Computed values

crystal, symmetry, system, theory, result
LaScPtFeZn4, Amm2, -, DFT (PBEsol), mean density of states in a window of roughly ±0.2 eV centred on EF 0.678 states/eV per atom; spin polarization near the Fermi level -31.96 %; maximum local spin moment 1.856 Bohr magnetons
Co4Ga3Al, R-3m, -, HSEsol, mean density of states in a window of roughly ±0.2 eV centred on EF 0.245 states/eV per atom
MgTl2P2, P63/mmc, -, MS1, mean density of states in a window of roughly ±0.2 eV centred on EF 0.166 states/eV per atom
PdAlSn, R3m, fixed PdInSn cell, DFT (LDA), mean density of states in a window of roughly ±0.2 eV centred on EF 0.487 states/eV per atom; mean Fermi speed 6.890 10⁵ m/s